Simulation summary

Compound; Space group; Method; Shear modulus G [GPa]; Young's modulus [GPa]; Poisson ratio; D_calc [g/cm^3]; Incompressibility K [GPa]; Elastic anisotropy index Aᵁ
GdTa3O9; C2/m; r²SCAN; 104; 266; 0.28; 9.20; 198; 0.85